TiCo2Ga in Fm-3m, zirconium substituting for titanium, substitution level 1/8 by vdW-DF2 (remark: doubtful: it includes the strain energy of another functional's geometry) → substitution energy 0.4 eV
Cd4ZnS4Te in I-4m2, selenium substituting for sulfur (next to 4 Cd), substitution level 1/12 by r²SCAN → substitution energy 0.1 eV
Li2CoSnS4 in Pc, Bi substituting for Co, 1 in 4 by MACE-MPA-0 (machine-learned potential) → substitution energy 0.1 eV
Cu in Fm-3m, rhodium substitutional, substitution level 1/27 by PBEsol (remark: doubtful) → substitution energy 0.0 eV
Sr2SnO4 in P42/ncm, arsenic substituting for oxygen (site 3 of 3), substitution level 1/16 by r²SCAN → substitution energy 6.3 eV
Ca2Ni4AlSi3 in C222, germanium substituting for silicon (4-fold site), substitution level 1/9 by r²SCAN → substitution energy 0.2 eV
Ga5Al2As4Sb3 in Cm, sulfur substituting for arsenic (site 4 of 4), substitution level 1/12 by r²SCAN (remark: doubtful) → substitution energy 0.2 eV
rock-salt HfN in Fm-3m, Ga substituting for Hf, 1 in 16 by LAK (remark: doubtful: it includes the strain energy of another functional's geometry) → substitution energy 4.1 eV
VNi2Al in P4/mmm, Cu substituting for Ni, 1 in 16 by PBEsol → substitution energy 0.8 eV
monoclinic WO3 in P21/c, Ga substituting for W (site 1 of 2), 1 in 8 by r²SCAN (remark: doubtful: it includes the strain energy of another functional's geometry) → substitution energy 8.1 eV
γ-MoC in P-6m2, Zn substituting for Mo, 1 in 18 by LDA (remark: doubtful: it includes the strain energy of another functional's geometry) → substitution energy 4.4 eV
ordered PtSe1.2Te0.8 in P3m1, phosphorus substituting for selenium (site 4 of 6), substitution level 1/18 by rVV10 → substitution energy 0.1 eV
Sc4PdNi2Cu in R-3m, Zn substituting for Pd, 1 in 4 by PET-OMAD-S (machine-learned potential) → substitution energy 1.0 eV
ScZrPd4Ga2 in P-6m2, Ag substituting for Pd (next to 3 Ga, 4 Pd, 3 Sc and 1 Zr), 1 in 16 by HSE06 → substitution energy 1.5 eV
AlB2P3 in P63mc, Ga substituting for B (site 2 of 2), 1 in 16 by BEEF-vdW → substitution energy 0.4 eV
SrRuTeO6 in P312, fluorine substituting for oxygen, substitution level 1/18 by HSE06 → substitution energy -0.5 eV